{"compound": "InGa5As3Sb3", "space_group": "P3m1", "system": "+2.4% biaxial strain in the (0001) plane, other dimensions held", "method": "N12", "energy difference ΔE with respect to the unstrained lattice [meV/atom]": 11.49, "avg. in-plane stress (+ = tension) [GPa]": 2.914}
{"compound": "MgY3C", "space_group": "Pm-3m", "system": "+3% uniaxial strain along [110], other dimensions held", "method": "SevenNet-0 (machine-learned potential)", "energy difference ΔE with respect to the unstrained lattice [meV/atom]": 6.822, "σ (uniaxial, tension positive) [GPa]": 2.933}
{"compound": "SbSeCl", "space_group": "C2/m", "system": "+3% biaxial strain in the (100) plane", "method": "r²SCAN+rVV10", "energy difference ΔE with respect to the unstrained lattice [meV/atom]": 6.972, "avg. in-plane stress (+ = tension) [GPa]": 1.302}
{"compound": "kesterite-type Cu2ZnSnS4", "system": "+3.6% biaxial strain in the (001) plane", "method": "r2SCAN meta-GGA", "energy difference ΔE with respect to the unstrained lattice [meV/atom]": 12.92, "avg. in-plane stress (+ = tension) [GPa]": 2.812}
{"compound": "Ga2Al2P3Sb", "space_group": "R3m", "system": "+2.25% shear strain between [0001] and [1-100]", "method": "GFN1-xTB (tight binding)", "energy difference ΔE with respect to the unstrained lattice [meV/atom]": 0.992, "τ [GPa]": 0.623}
{"compound": "B20 NiSi", "space_group": "P2_13", "system": "-2.4% uniaxial strain along [111]", "method": "PET-OMat-S (machine-learned potential)", "energy difference ΔE with respect to the unstrained lattice [meV/atom]": 2.919, "σ (uniaxial, tension positive) [GPa]": -3.441}
{"compound": "SnBr2", "space_group": "C2/m", "system": "+1.5% uniaxial strain along [100], other dimensions held", "method": "rVV10", "energy difference ΔE with respect to the unstrained lattice [meV/atom]": 0.552, "σ (uniaxial, tension positive) [GPa]": 0.367}
{"compound": "Cd4SnGeO8", "space_group": "C2/m", "system": "+0.5% biaxial strain in the (010) plane", "method": "r2SCAN meta-GGA", "energy difference ΔE with respect to the unstrained lattice [meV/atom]": 0.425, "avg. in-plane stress (+ = tension) [GPa]": 1.025}
{"compound": "Hg2Mg2Se3Te", "space_group": "P-4m2", "system": "+1.6% biaxial strain in the (100) plane", "method": "r2SCAN meta-GGA", "energy difference ΔE with respect to the unstrained lattice [meV/atom]": 3.351, "avg. in-plane stress (+ = tension) [GPa]": 1.150}
{"compound": "MgPbSn4Se6", "space_group": "P2/m", "system": "+2.4% shear strain between [001] and [010]", "method": "SevenNet-l3i5 (machine-learned potential)", "energy difference ΔE with respect to the unstrained lattice [meV/atom]": 1.495, "τ [GPa]": 0.734}
{"compound": "β-BeO", "system": "+4.5% biaxial strain in the (110) plane", "method": "r²SCAN+D3(BJ)", "energy difference ΔE with respect to the unstrained lattice [meV/atom]": 42.01, "avg. in-plane stress (+ = tension) [GPa]": 19.98}
{"compound": "Y2TeSeF2", "space_group": "C2/m", "system": "+0.5% biaxial strain in the (010) plane", "method": "DFT (PBEsol)", "energy difference ΔE with respect to the unstrained lattice [meV/atom]": 0.458, "avg. in-plane stress (+ = tension) [GPa]": 0.656}